Relaxed structures from a DFT study of Mn substituting for Si at the coincidence interface of B20 CoSi(001) with Ti-terminated TiN(111)

They can include metastable forms and reference structures, such as a clean host or a free molecule. Learned potentials proposed many of the starting structures, and made any amorphous part.

A periodic cell (Co72MnN45Si71Ti60, net moment 3.7 μB), relaxed in r2SCAN with the first 54 atoms held:
249
Lattice="8.7644 0 0 -4.3822 13.1466 0 -0.7296 0.1152 23.0593" pbc="T T T"
N 1.45 0.997 18.618
N 7.294 0.954 18.637
N 2.917 3.534 18.581
N 0.014 3.611 18.566
N 5.823 3.569 18.634
N -1.472 6.168 18.585
N 1.44 6.208 18.599
N 4.365 6.162 18.616
N 4.38 0.949 18.683
N -2.945 8.817 18.679
N -0.006 8.824 18.674
N 2.901 8.774 18.662
N -1.475 11.44 18.699
N -4.361 11.509 18.673
N 1.457 11.472 18.734
Ti 2.895 5.268 19.647
Ti -1.435 2.768 19.661
Ti -1.472 7.897 19.737
Ti 2.973 10.552 19.706
Ti 0.004 0.122 19.779
Ti 2.877 0.099 19.753
Ti 4.371 2.693 19.843
Ti 1.453 2.789 19.82
Ti 5.835 5.296 19.815
Ti -0.015 5.352 19.8
Ti 4.337 7.865 19.83
Ti -2.953 10.542 19.849
Ti 1.444 7.903 19.906
Ti -0.01 10.596 19.942
Ti 1.472 13.241 19.915
Co -0.924 4.048 21.729
Co 3.558 4.154 21.725
Si 2.731 1.835 21.796
Si -1.687 6.347 21.818
Si 2.69 6.474 21.803
Si 6.923 1.785 21.872
Co -0.784 8.612 21.863
Co 3.519 8.699 21.856
Co -0.718 12.825 21.891
Co 3.406 12.785 21.879
Si -1.666 10.73 22
Si 2.469 10.727 22.034
Si 1.313 4.169 22.196
Si -3.056 12.839 22.184
Si 5.69 4.057 22.405
Si -3.041 8.518 22.393
Co 0.435 1.923 22.494
Co 0.453 6.366 22.608
Co 4.849 6.366 22.59
Si 1.326 8.508 22.609
Co 4.795 1.92 22.721
Co -3.926 10.729 22.677
Si 1.307 12.811 22.71
Co 0.402 10.696 22.89
Co -1.051 5.254 0.845
Co 3.322 5.256 0.806
Co 3.29 0.835 0.852
Co 7.747 0.875 0.948
Si -0.148 3.101 0.878
Si 4.182 3.122 0.883
Si -0.163 7.494 0.944
Si 4.237 7.51 0.929
Co -1.079 9.614 0.971
Co 3.344 9.642 1.017
Si -0.195 11.884 1.048
Si 4.239 11.864 1.018
Si 1.193 0.909 1.708
Si 1.202 5.281 1.674
Si 5.572 5.283 1.675
Si 5.561 0.919 1.784
Co 2.076 3.033 1.755
Co 6.47 3.048 1.784
Co -2.304 7.419 1.799
Co 2.09 7.423 1.812
Si -3.192 9.672 1.779
Si 1.197 9.661 1.864
Co -2.311 11.807 1.866
Co 2.087 11.823 1.909
Co -0.12 3.97 3.035
Co 4.246 3.97 3.031
Si 3.367 1.732 3.124
Si 7.771 1.739 3.144
Si -0.996 6.096 3.108
Si 3.39 6.099 3.102
Co -0.137 8.331 3.11
Co 4.261 8.339 3.106
Co -0.142 12.749 3.137
Co 4.268 12.747 3.132
Si -1.006 10.487 3.199
Si 3.397 10.497 3.211
Si 2.01 3.914 3.908
Si 6.397 3.917 3.915
Co 1.145 1.772 3.999
Co 5.52 1.774 4.004
Co 5.524 6.147 3.97
Co 1.142 6.15 3.973
Si -2.362 8.29 3.965
Si 2.022 8.289 3.974
Si -2.377 12.68 3.996
Si 2.011 12.682 4.01
Co -3.233 10.535 4.051
Co 1.139 10.536 4.062
Co -1.044 5.23 5.249
Co 3.329 5.229 5.24
Co 3.325 0.852 5.288
Co 7.721 0.854 5.293
Si -0.184 3.09 5.302
Si 4.199 3.091 5.293
Si -0.173 7.47 5.333
Si 4.217 7.474 5.326
Co -1.054 9.613 5.33
Co 3.338 9.611 5.326
Si -0.185 11.851 5.382
Si 4.207 11.854 5.38
Si 5.579 0.885 6.149
Si 1.184 5.279 6.105
Si 5.588 5.271 6.094
Si 1.177 0.893 6.166
Co 2.05 3.023 6.16
Co 6.46 3.032 6.171
Co -2.308 7.433 6.195
Co 2.054 7.431 6.193
Si -3.184 9.67 6.197
Si 1.201 9.668 6.193
Co -2.328 11.795 6.263
Co 2.078 11.794 6.251
Co -0.126 3.964 7.436
Co 4.271 3.955 7.408
Si 3.388 6.111 7.445
Si 3.371 1.705 7.502
Si -1.005 6.09 7.533
Co -0.108 8.348 7.491
Co 4.286 8.344 7.489
Co -0.107 12.714 7.5
Co 4.264 12.736 7.52
Si 7.76 1.717 7.594
Si -0.997 10.486 7.617
Si 3.395 10.482 7.629
Co 5.549 1.726 8.327
Si 1.987 3.878 8.252
Si 6.409 3.916 8.323
Co 5.547 6.148 8.263
Co 1.102 6.159 8.345
Co 1.099 1.778 8.437
Si -2.337 8.265 8.369
Si 2.035 8.267 8.363
Co 1.151 10.503 8.448
Si -2.401 12.645 8.405
Si 2.047 12.659 8.404
Co -3.258 10.516 8.499
Co 3.273 5.2 9.475
Co 3.331 0.814 9.608
Si 4.242 3.078 9.642
Co -0.984 5.147 9.7
Co -0.987 9.524 9.745
Co 7.762 0.779 9.837
Si 4.268 7.313 9.811
Co 3.392 9.487 9.759
Si -0.157 11.821 9.931
Si -0.108 7.379 10.008
Si -0.113 3.023 10.183
Si 4.241 11.684 10.221
Si 5.434 0.895 10.447
Si 1.246 5.129 10.385
Mn 5.372 5.087 10.412
Co 2.211 3.034 10.457
Co 6.376 2.973 10.48
Co -2.292 7.203 10.504
Co 2.122 7.273 10.512
Si 1.289 0.898 10.564
Si -3.135 9.414 10.562
Si 1.241 9.551 10.551
Co -2.271 11.735 10.628
Co 1.988 11.839 10.614
Ti 4.397 2.713 12.426
Ti 2.916 5.34 12.426
Ti 2.92 0.095 12.516
Ti -0.042 5.407 12.509
Ti 4.365 8.023 12.461
Ti -1.501 8.07 12.536
Ti -0.005 10.635 12.544
Ti -4.386 13.141 12.532
Ti 1.414 2.694 12.602
Ti 7.316 2.693 12.6
Ti 1.449 8.032 12.639
Ti 2.906 10.581 12.575
Ti 5.862 5.403 12.659
Ti -2.947 10.659 12.708
Ti 1.493 13.18 12.699
N -0.012 1.789 13.735
N 2.922 1.84 13.668
N 5.833 1.838 13.722
N -1.454 4.447 13.686
N 1.446 4.493 13.665
N 4.373 4.46 13.662
N -0.026 7.124 13.695
N 2.915 7.106 13.692
N 5.824 7.172 13.715
N -1.476 9.771 13.744
N -0.012 12.368 13.721
N 4.36 9.725 13.764
N 1.45 9.766 13.784
N 2.931 12.319 13.788
N -2.92 12.396 13.773
Ti 1.455 0.962 14.932
Ti 4.367 0.969 14.942
Ti -0.018 3.605 14.926
Ti 2.929 3.597 14.856
Ti 5.829 3.571 14.892
Ti -1.466 6.225 14.908
Ti 1.457 6.21 14.871
Ti 4.355 6.22 14.884
Ti 2.916 8.843 14.948
Ti -0.024 8.864 14.946
Ti 7.312 0.953 14.955
Ti -2.938 8.855 14.951
Ti -1.441 11.491 14.959
Ti 1.437 11.464 14.967
Ti 4.359 11.491 14.994
N 4.371 2.709 16.149
N 2.913 5.34 16.13
N 5.826 5.346 16.149
N -0.009 5.353 16.146
N 1.466 2.717 16.155
N 7.29 2.712 16.159
N -1.476 7.969 16.186
N 1.443 7.973 16.188
N 4.369 7.965 16.18
N -2.924 10.596 16.222
N -0.012 10.594 16.229
N 2.909 10.584 16.217
N -4.386 13.226 16.202
N -1.456 13.222 16.197
N 1.443 13.219 16.212
Ti 0.008 1.827 17.403
Ti 2.916 1.833 17.417
Ti 5.825 1.819 17.42
Ti 1.44 4.448 17.356
Ti 4.392 4.444 17.399
Ti -1.483 4.472 17.402
Ti -0.003 7.087 17.418
Ti 2.905 7.093 17.421
Ti 5.817 7.08 17.427
Ti -2.931 12.33 17.431
Ti -1.467 9.726 17.485
Ti 1.436 9.722 17.487
Ti 4.373 9.71 17.471
Ti 0.006 12.332 17.508
Ti 2.905 12.36 17.472

A periodic cell (Co72MnN45Si71Ti60, net moment 5.4 μB), relaxed in r2SCAN with the first 54 atoms held:
249
Lattice="8.7644 0 0 -4.3822 13.1466 0 -0.7296 0.1152 23.0593" pbc="T T T"
N 1.45 0.997 18.618
N 7.294 0.954 18.637
N 2.917 3.534 18.581
N 0.014 3.611 18.566
N 5.823 3.569 18.634
N -1.472 6.168 18.585
N 1.44 6.208 18.599
N 4.365 6.162 18.616
N 4.38 0.949 18.683
N -2.945 8.817 18.679
N -0.006 8.824 18.674
N 2.901 8.774 18.662
N -1.475 11.44 18.699
N -4.361 11.509 18.673
N 1.457 11.472 18.734
Ti 2.895 5.268 19.647
Ti -1.435 2.768 19.661
Ti -1.472 7.897 19.737
Ti 2.973 10.552 19.706
Ti 0.004 0.122 19.779
Ti 2.877 0.099 19.753
Ti 4.371 2.693 19.843
Ti 1.453 2.789 19.82
Ti 5.835 5.296 19.815
Ti -0.015 5.352 19.8
Ti 4.337 7.865 19.83
Ti -2.953 10.542 19.849
Ti 1.444 7.903 19.906
Ti -0.01 10.596 19.942
Ti 1.472 13.241 19.915
Co -0.924 4.048 21.729
Co 3.558 4.154 21.725
Si 2.731 1.835 21.796
Si -1.687 6.347 21.818
Si 2.69 6.474 21.803
Si 6.923 1.785 21.872
Co -0.784 8.612 21.863
Co 3.519 8.699 21.856
Co -0.718 12.825 21.891
Co 3.406 12.785 21.879
Si -1.666 10.73 22
Si 2.469 10.727 22.034
Si 1.313 4.169 22.196
Si -3.056 12.839 22.184
Si 5.69 4.057 22.405
Si -3.041 8.518 22.393
Co 0.435 1.923 22.494
Co 0.453 6.366 22.608
Co 4.849 6.366 22.59
Si 1.326 8.508 22.609
Co 4.795 1.92 22.721
Co -3.926 10.729 22.677
Si 1.307 12.811 22.71
Co 0.402 10.696 22.89
Co -1.052 5.26 0.843
Co 3.321 5.262 0.805
Co 3.288 0.836 0.85
Co 7.746 0.877 0.945
Si -0.149 3.104 0.873
Si 4.181 3.126 0.878
Si -0.162 7.498 0.943
Si 4.235 7.513 0.929
Co -1.081 9.618 0.972
Co 3.342 9.645 1.017
Si -0.197 11.886 1.048
Si 4.235 11.866 1.017
Si 1.19 0.912 1.702
Co 2.073 3.04 1.746
Si 1.201 5.288 1.672
Si 5.571 5.292 1.67
Si 5.558 0.922 1.78
Co 6.468 3.054 1.775
Co -2.306 7.427 1.797
Co 2.085 7.428 1.814
Si -3.195 9.678 1.779
Si 1.195 9.667 1.865
Co -2.315 11.811 1.864
Co 2.081 11.828 1.907
Co -0.125 3.978 3.024
Co 4.245 3.981 3.02
Si 3.362 1.741 3.117
Si 7.763 1.742 3.134
Si -0.993 6.107 3.103
Si 3.386 6.108 3.102
Co -0.138 8.339 3.11
Co 4.257 8.345 3.106
Co -0.149 12.759 3.137
Co 4.264 12.752 3.13
Si -1.008 10.496 3.197
Si 3.393 10.505 3.209
Si 2.005 3.925 3.892
Si 6.393 3.93 3.897
Co 1.136 1.764 3.982
Co 5.517 1.787 3.998
Co 1.139 6.157 3.986
Co 5.524 6.168 3.968
Si -2.364 8.306 3.959
Si 2.02 8.299 3.975
Co -3.238 10.547 4.05
Si -2.383 12.686 3.996
Si 1.999 12.691 4.004
Co 1.131 10.553 4.062
Co -1.057 5.234 5.245
Co 3.326 5.242 5.239
Co 3.315 0.87 5.285
Co 7.702 0.855 5.283
Si -0.191 3.094 5.269
Si 4.193 3.106 5.275
Si -0.171 7.485 5.336
Si 4.208 7.489 5.331
Co -1.063 9.628 5.328
Co 3.328 9.635 5.325
Si -0.196 11.87 5.386
Si 4.198 11.864 5.38
Si 5.556 0.909 6.148
Co 2.03 3.003 6.075
Si 1.2 5.278 6.138
Si 5.589 5.31 6.084
Si 1.163 0.892 6.165
Co 6.463 3.028 6.154
Co -2.31 7.463 6.194
Co 2.052 7.459 6.194
Si -3.192 9.69 6.199
Si 1.191 9.692 6.189
Co -2.333 11.814 6.265
Co 2.054 11.816 6.273
Co -0.202 3.983 7.394
Co 4.324 3.998 7.385
Si 3.324 1.774 7.529
Si -1.01 6.132 7.513
Si 3.357 6.105 7.464
Co -0.123 8.395 7.486
Co 4.264 8.37 7.482
Co 4.237 12.733 7.519
Co -0.112 12.762 7.512
Si 7.748 1.709 7.587
Si -1.015 10.521 7.622
Si 3.392 10.511 7.624
Co 5.536 1.774 8.345
Mn 1.998 3.926 8.263
Si 6.423 3.932 8.285
Co 1.083 6.25 8.349
Co 5.53 6.173 8.285
Co 1.065 1.726 8.434
Si -2.346 8.3 8.368
Si 2.03 8.324 8.36
Co 1.121 10.556 8.449
Si -2.414 12.672 8.415
Si 2.038 12.706 8.428
Co -3.256 10.542 8.499
Co 3.331 0.846 9.63
Si 4.226 3.14 9.635
Co 3.411 5.3 9.555
Co -0.98 5.2 9.659
Si 4.266 7.441 9.768
Co -0.986 9.553 9.752
Co 3.375 9.563 9.755
Co 7.74 0.843 9.879
Si -0.101 7.412 10.025
Si -0.158 11.875 9.968
Si -0.094 3.08 10.105
Si 4.233 11.738 10.193
Si 1.3 5.179 10.349
Si 5.469 5.2 10.33
Si 5.445 0.997 10.489
Co 2.237 3.072 10.54
Co 6.351 3.124 10.473
Co -2.303 7.239 10.509
Co 2.147 7.327 10.519
Si 1.277 0.929 10.581
Si -3.147 9.458 10.569
Si 1.241 9.588 10.556
Co -2.282 11.759 10.638
Co 1.989 11.875 10.628
Ti 4.395 2.693 12.447
Ti 2.918 0.089 12.522
Ti 2.901 5.346 12.455
Ti -0.021 5.397 12.486
Ti 4.367 8.033 12.463
Ti -1.5 8.066 12.541
Ti -4.388 13.138 12.541
Ti 1.425 2.679 12.629
Ti 7.318 2.664 12.583
Ti 1.444 8.037 12.639
Ti -0.008 10.636 12.551
Ti 2.907 10.58 12.574
Ti 5.899 5.382 12.669
Ti -2.944 10.661 12.722
Ti 1.491 13.163 12.7
N 4.384 4.458 13.63
N -0.012 1.782 13.745
N 2.929 1.831 13.688
N 5.84 1.829 13.724
N -1.437 4.426 13.68
N 1.449 4.489 13.671
N -0.027 7.112 13.693
N 2.917 7.108 13.695
N 5.827 7.159 13.707
N -0.013 12.363 13.732
N 4.361 9.721 13.767
N -1.476 9.767 13.75
N 1.452 9.764 13.787
N 2.932 12.315 13.796
N -2.92 12.395 13.782
Ti 1.457 0.954 14.941
Ti 4.371 0.964 14.948
Ti -0.017 3.606 14.924
Ti 2.941 3.601 14.865
Ti 5.829 3.566 14.891
Ti -1.468 6.213 14.905
Ti 1.457 6.208 14.875
Ti 4.359 6.21 14.879
Ti 2.918 8.837 14.949
Ti -0.024 8.858 14.948
Ti 7.314 0.947 14.958
Ti -2.935 8.842 14.951
Ti -1.441 11.487 14.966
Ti 1.439 11.458 14.971
Ti 4.36 11.484 14.999
N -0.007 5.349 16.148
N 2.916 5.339 16.131
N 5.829 5.341 16.147
N 1.467 2.716 16.157
N 4.375 2.707 16.154
N 7.292 2.708 16.158
N -1.474 7.964 16.186
N 1.444 7.971 16.189
N 4.37 7.96 16.18
N -2.924 10.591 16.225
N -0.011 10.589 16.232
N 2.909 10.579 16.219
N -4.386 13.222 16.206
N -1.454 13.219 16.203
N 1.444 13.215 16.216
Ti 0.008 1.826 17.407
Ti 2.917 1.832 17.418
Ti 5.826 1.818 17.421
Ti 1.443 4.446 17.359
Ti 4.393 4.444 17.401
Ti -1.481 4.471 17.402
Ti -0.003 7.083 17.417
Ti 2.906 7.091 17.419
Ti 5.818 7.078 17.427
Ti -2.931 12.329 17.434
Ti -1.466 9.725 17.487
Ti 1.437 9.719 17.488
Ti 4.374 9.709 17.472
Ti 0.006 12.331 17.51
Ti 2.906 12.358 17.474

A slab (Co72MnN45Si71Ti60, net moment 16.1 μB), relaxed in r2SCAN with the first 54 atoms held:
249
Lattice="8.7644 0 0 -4.3822 13.1466 0 0 0 34.04" pbc="T T F"
N 2.917 3.534 12.516
N 0.014 3.611 12.501
N -1.472 6.168 12.519
N 1.44 6.208 12.533
N 4.38 0.949 12.618
N 1.45 0.997 12.553
N 7.294 0.954 12.572
N 5.823 3.569 12.569
N 4.365 6.162 12.551
N -0.006 8.824 12.609
N 2.901 8.774 12.597
N 5.819 8.817 12.614
N -1.475 11.44 12.634
N 4.403 11.509 12.608
N 1.457 11.472 12.668
Ti 7.329 2.768 13.596
Ti 2.895 5.268 13.582
Ti 2.973 10.552 13.641
Ti 0.004 0.122 13.714
Ti 2.877 0.099 13.688
Ti -0.015 5.352 13.735
Ti -1.472 7.897 13.672
Ti 5.854 0.094 13.85
Ti 4.371 2.693 13.777
Ti 1.453 2.789 13.754
Ti 5.835 5.296 13.75
Ti 1.444 7.903 13.841
Ti 4.337 7.865 13.765
Ti -2.953 10.542 13.784
Ti -0.01 10.596 13.877
Si 2.731 1.835 15.731
Co -0.924 4.048 15.664
Co 3.558 4.154 15.66
Si 2.69 6.474 15.738
Si 6.923 1.785 15.807
Si -1.687 6.347 15.753
Co -0.784 8.612 15.798
Co 3.519 8.699 15.791
Co -0.718 12.825 15.825
Co 3.406 12.785 15.813
Si -1.666 10.73 15.935
Si 2.469 10.727 15.968
Si 1.313 4.169 16.13
Si -3.056 12.839 16.119
Si 5.69 4.057 16.34
Si 5.723 8.518 16.328
Co 0.435 1.923 16.429
Co 0.453 6.366 16.543
Co 4.849 6.366 16.525
Si 1.326 8.508 16.544
Co 4.838 10.729 16.612
Si 1.307 12.811 16.645
Co 4.795 1.92 16.656
Co 0.402 10.696 16.824
Ti -0.01 0.081 6.525
Ti 2.912 0.08 6.527
Ti 5.834 0.082 6.527
Ti 1.451 2.716 6.506
Ti 4.373 2.715 6.508
Ti 7.296 2.717 6.51
Ti -0.01 5.357 6.502
Ti 2.912 5.357 6.504
Ti 5.835 5.36 6.505
Ti -1.471 7.991 6.52
Ti 1.449 7.992 6.52
Ti 4.374 7.991 6.52
Ti -2.931 10.608 6.531
Ti -0.011 10.607 6.534
Ti 2.913 10.61 6.536
N -0.01 1.831 7.635
N 2.916 1.831 7.636
N 5.833 1.831 7.638
N -1.473 4.468 7.623
N 1.453 4.469 7.624
N 4.373 4.468 7.624
N -0.011 7.105 7.639
N 2.912 7.104 7.637
N 5.833 7.106 7.642
N -1.47 9.73 7.661
N 1.451 9.73 7.662
N 4.371 9.729 7.66
N 2.91 12.35 7.658
N -2.928 12.35 7.658
N -0.009 12.35 7.66
Ti -0.012 3.582 8.833
Ti 2.917 3.58 8.838
Ti 5.832 3.575 8.835
Ti -1.471 6.214 8.845
Ti 1.453 6.214 8.834
Ti 4.37 6.211 8.841
Ti 4.373 0.946 8.862
Ti 7.293 0.949 8.858
Ti 1.454 0.953 8.853
Ti -2.93 8.847 8.875
Ti -0.011 8.845 8.874
Ti 2.909 8.843 8.872
Ti -1.464 11.472 8.885
Ti 1.45 11.469 8.883
Ti 4.373 11.471 8.874
N -0.009 0.074 10.124
N 2.921 0.064 10.126
N 5.829 0.068 10.136
N 1.457 2.704 10.092
N 4.378 2.697 10.097
N 7.291 2.704 10.094
N -0.01 5.345 10.091
N 2.914 5.334 10.084
N 5.83 5.337 10.091
N -1.475 7.966 10.121
N 1.448 7.971 10.124
N 4.372 7.966 10.118
N -2.929 10.59 10.139
N 2.908 10.589 10.141
N -0.009 10.589 10.151
Ti 0.006 1.829 11.339
Ti 1.438 4.448 11.306
Ti 4.392 4.443 11.346
Ti -1.482 4.471 11.341
Ti 2.917 1.825 11.356
Ti 5.827 1.812 11.358
Ti -0.004 7.092 11.363
Ti 2.906 7.094 11.361
Ti 5.819 7.078 11.368
Ti -1.464 9.723 11.417
Ti 1.437 9.722 11.421
Ti 4.372 9.714 11.395
Ti -2.937 12.325 11.366
Ti 0.008 12.326 11.438
Ti 2.908 12.355 11.401
Co 2.559 0.958 17.848
Co -1.782 5.373 17.845
Co 2.593 5.375 17.805
Co 7.02 0.999 17.944
Si -0.875 3.224 17.88
Si 3.455 3.244 17.884
Si -0.893 7.609 17.941
Si 3.507 7.626 17.928
Co -1.81 9.732 17.966
Co 2.615 9.76 18.01
Si -0.922 12.006 18.04
Si 3.508 11.986 18.012
Si 0.465 1.041 18.704
Si 0.473 5.403 18.676
Si 4.842 5.405 18.677
Si 4.836 1.048 18.78
Co 1.345 3.161 18.759
Co 5.739 3.176 18.789
Co 1.358 7.537 18.812
Co 5.729 7.533 18.801
Si 4.841 9.79 18.773
Si 0.468 9.779 18.857
Co -3.042 11.93 18.858
Co 1.355 11.949 18.902
Co -0.845 4.101 20.048
Co 3.521 4.099 20.041
Si 2.644 1.871 20.126
Si 7.048 1.876 20.144
Si -1.724 6.219 20.12
Si 2.663 6.221 20.115
Co -0.863 8.448 20.108
Co 3.532 8.456 20.106
Co -0.871 12.884 20.123
Co 3.547 12.882 20.124
Si -1.733 10.611 20.183
Si 2.668 10.622 20.194
Si 1.288 4.049 20.921
Si 5.668 4.05 20.93
Co 0.424 1.923 21.008
Co 4.792 1.919 21.007
Co 0.422 6.274 20.994
Co 4.791 6.267 20.995
Si 1.294 8.408 20.97
Si 5.669 8.409 20.961
Co 0.41 10.667 21.043
Co 4.799 10.667 21.031
Si -3.098 12.822 20.983
Si 1.282 12.827 20.995
Co 2.606 1.004 22.293
Co 6.988 1.003 22.292
Si -0.908 3.229 22.325
Si 3.483 3.231 22.334
Co 2.597 5.345 22.283
Co -1.78 5.358 22.277
Si -0.906 7.593 22.335
Si 3.482 7.594 22.34
Co -1.784 9.738 22.301
Co 2.601 9.736 22.305
Si -0.91 11.996 22.352
Si 3.479 11.995 22.353
Si 0.463 1.038 23.145
Si 0.463 5.42 23.147
Si 4.854 1.046 23.158
Co 1.345 3.189 23.233
Co 5.722 3.183 23.211
Si 4.856 5.413 23.151
Co 1.334 7.552 23.212
Co 5.713 7.556 23.206
Si 0.466 9.798 23.163
Si 4.848 9.796 23.16
Co -3.047 11.944 23.215
Co 1.336 11.944 23.213
Si 2.662 1.855 24.546
Co -0.839 4.103 24.466
Co 3.542 4.117 24.488
Si -1.736 6.251 24.538
Co -0.841 8.486 24.474
Co 3.535 8.484 24.483
Co -0.836 12.868 24.481
Co 3.545 12.867 24.481
Si 7.04 1.879 24.592
Si 2.642 6.243 24.554
Si -1.734 10.628 24.553
Si 2.647 10.627 24.559
Co 0.427 1.877 25.353
Co 4.784 1.892 25.388
Si 1.244 4.045 25.415
Si 5.701 4.034 25.408
Co 0.386 6.291 25.367
Co 4.777 6.287 25.38
Si 1.278 8.423 25.372
Si 5.662 8.433 25.365
Co 0.396 10.646 25.377
Co 4.782 10.652 25.376
Si -3.098 12.796 25.372
Si 1.279 12.791 25.365
Co 2.636 0.947 26.648
Co 7.006 0.889 26.652
Co -1.773 5.447 26.654
Co 2.64 5.366 26.656
Co -1.748 9.733 26.651
Co 2.634 9.718 26.654
Si 3.479 3.21 26.816
Si -0.872 7.611 26.932
Si 3.511 7.591 26.934
Si 3.514 11.934 26.935
Si -0.876 11.951 26.918
Mn -0.867 3.216 27.01
Si 4.863 0.915 27.538
Si 0.475 0.988 27.538
Co 5.572 3.128 27.546
Co 1.313 7.514 27.497
Co 5.691 7.559 27.501
Si 0.493 9.717 27.547
Si 4.872 9.749 27.548
Co -3.068 11.914 27.504
Co 1.309 11.871 27.493
Co 1.406 3.139 27.556
Si 0.471 5.343 27.554
Si 4.871 5.385 27.552
